Calculated properties

Compound, Symmetry, Theory, Remark, Result
Ba₃SiO₅, I4/mcm, G0W0 with the Bethe-Salpeter equation (from r²SCAN), -, theoretical optical bandgap at the G0W0/BSE level 5.11 eV; lowest G₀W₀-BSE excitation energy at Q = 0 5.13 eV; theoretical Eb of the optical-gap exciton 0.65 eV
silver zinc indium telluride AgZnInTe₃, Cm, G0W0 with the Wannier-Mott model (from r²SCAN), with the binding by the Wannier-Mott model, theoretical optical bandgap at the G0W0/BSE level 1.02 eV; lowest G₀W₀-BSE excitation energy at Q = 0 1.02 eV
Ba2SrThTe7, Imm2, G0W0 with the Wannier-Mott model (from r²SCAN), with the binding by the Wannier-Mott model, theoretical optical bandgap at the G0W0/BSE level 1.04 eV
ZrGe₂O₆, P4₂/mnm, G0W0 with the Bethe-Salpeter equation (from r²SCAN), -, theoretical optical bandgap at the G0W0/BSE level 4.60 eV; lowest G₀W₀-BSE excitation energy at Q = 0 4.60 eV; theoretical Eb of the optical-gap exciton 0.42 eV
CsLi₂O₃H₃, P2₁/m, G0W0 with the Bethe-Salpeter equation (from r²SCAN), -, theoretical optical bandgap at the G0W0/BSE level 6.49 eV; lowest G₀W₀-BSE excitation energy at Q = 0 6.49 eV; theoretical Eb of the optical-gap exciton 1.19 eV
AgBC4N4, P-43m, G0W0 with the Bethe-Salpeter equation (from r²SCAN), -, theoretical optical bandgap at the G0W0/BSE level 5.75 eV; lowest G₀W₀-BSE excitation energy at Q = 0 5.82 eV; theoretical Eb of the optical-gap exciton 1.94 eV
Ba3Sr2Cl10, R-3m, G0W0 with the Bethe-Salpeter equation (from r²SCAN), "estimated for the indirect exciton, with the direct one at 7.55 eV", theoretical optical bandgap at the G0W0/BSE level 7.28 eV
alumotantite (TaAlO₄), -, G0W0 with the Bethe-Salpeter equation (from r²SCAN), "estimated for the indirect exciton, with the direct one at 5.10 eV", theoretical optical bandgap at the G0W0/BSE level 4.96 eV
Al₂SiTe, I-42d, G0W0 with the Wannier-Mott model (from r²SCAN), with the binding by the Wannier-Mott model, theoretical optical bandgap at the G0W0/BSE level 1.83 eV; lowest G₀W₀-BSE excitation energy at Q = 0 1.83 eV
Sr2TeF2, P-3m1, G0W0 with the Bethe-Salpeter equation (from r²SCAN), -, theoretical optical bandgap at the G0W0/BSE level 3.17 eV; lowest G₀W₀-BSE excitation energy at Q = 0 3.20 eV; theoretical Eb of the optical-gap exciton 0.39 eV
aluminum hafnium oxide Al₄HfO₈, C2/m, G0W0 with the Bethe-Salpeter equation (from r²SCAN), -, theoretical optical bandgap at the G0W0/BSE level 5.57 eV; lowest G₀W₀-BSE excitation energy at Q = 0 5.62 eV; theoretical Eb of the optical-gap exciton 1.28 eV
GaOF, P4₁2₁2, G0W0 with the Bethe-Salpeter equation (from r²SCAN), -, theoretical optical bandgap at the G0W0/BSE level 5.46 eV; lowest G₀W₀-BSE excitation energy at Q = 0 5.46 eV; theoretical Eb of the optical-gap exciton 0.49 eV
calcium aluminum oxide CaAl₂O₄, P2₁/m, G0W0 with the Bethe-Salpeter equation (from r²SCAN), -, theoretical optical bandgap at the G0W0/BSE level 7.49 eV; lowest G₀W₀-BSE excitation energy at Q = 0 7.50 eV; theoretical Eb of the optical-gap exciton 0.72 eV
barium cadmium sulfide Ba₂CdS₃, Pnma, G0W0 with the Bethe-Salpeter equation (from r²SCAN), -, theoretical optical bandgap at the G0W0/BSE level 3.48 eV; lowest G₀W₀-BSE excitation energy at Q = 0 3.48 eV; binding energy Eb of the lowest singlet exciton (G₀W₀ bands) 0.206 eV
CaGe2O5, Pbam, G0W0 with the Bethe-Salpeter equation (from r²SCAN), -, theoretical optical bandgap at the G0W0/BSE level 5.40 eV; lowest G₀W₀-BSE excitation energy at Q = 0 5.40 eV; theoretical Eb of the optical-gap exciton 0.32 eV
C₁₅H₈O₂NF₃, Cc, G0W0 with the Bethe-Salpeter equation (from r²SCAN), -, theoretical optical bandgap at the G0W0/BSE level 3.45 eV; lowest G₀W₀-BSE excitation energy at Q = 0 3.45 eV; theoretical Eb of the optical-gap exciton 2.09 eV; binding energy Eb of the lowest singlet exciton (G₀W₀ bands) 2.09 eV